DFT results

crystal, system, theory, remark, result
Si(100)-(2×1) with Br-saturated dimers (1 Br on each dimer Si), "one impact of a neutral 5 eV Cl atom, normal incidence at 0 K, aimed 0.1 Å off the highest Si, the path missing an Br 2.1 Å above the top by 0.77 Å and a top-level Si by 0.10 Å", r2SCAN molecular dynamics, "one trajectory, not a mean", "kinetic energy of the atoms that stay (at the run's end, after 486 fs) 1.68 eV; gain in potential energy (at the run's end, after 486 fs) 1.52 eV; energy carried off by the damping that stands for the surrounding solid (at the run's end, after 486 fs) 0.56 eV"
"α-quartz SiO2(0001) with 9.7 geminal silanols per nm², after 9.7 exchanges per nm² of OH for F", "one impact of a neutral 50 eV Ar atom, incident along the normal, aimed at a point 0.1 Å from the highest Si atom, on a line that passes 0.91 Å from F 1.3 Å above the top and 0.10 Å from Si at the top, slab at 0 K", r2SCAN molecular dynamics, "one trajectory, not a mean", "kinetic energy of the atoms that stay (at the run's end, after 367 fs) 9.78 eV; gain in potential energy (at the run's end, after 367 fs) 18.31 eV; energy carried off by the damping that stands for the surrounding solid (at the run's end, after 367 fs) 21.49 eV"
"initially bare W(110), after adding 14.2 O per nm²", "one impact of a neutral 15 eV Ar atom, incident along the normal, aimed at a point 0.1 Å from the middle of the widest gap between the top atoms, on a line that passes 1.47 Å from O 1.2 Å above the top and 1.59 Å from O 1.2 Å above the top, slab at 0 K", r2SCAN molecular dynamics, "one trajectory, not a mean", "kinetic energy of the atoms that stay (at the run's end, after 273 fs) 3.66 eV; gain in potential energy (at the run's end, after 273 fs) 3.84 eV; energy carried off by the damping that stands for the surrounding solid (at the run's end, after 273 fs) 1.15 eV"